DFT results

* Nb$_2$N (space group P$\bar{3}$1m), Li diffusing by the vacancy mechanism, on Nb's site, paired with a vacancy of Nb: RPBE on r2SCAN geometries (remark: not checked against measurements) solute-vacancy binding energy (positive if they attract) 0.30 eV
* O-site N in amorphous Ga-Zn mixed oxide ([Ga]:[Zn] = 2:1), at an O site originally bonded to Ga at 1.94 Å, Zn at 1.97 Å, Zn at 1.98 Å, Ga at 2.13 Å: DD-PBE0 (remark: a learned potential made the glass; not checked against measurements, and a related check on crystals missed; a single hole may be bound too weakly; one site in one model; includes a lasting rearrangement of the glass) effective correlation energy U -0.77 eV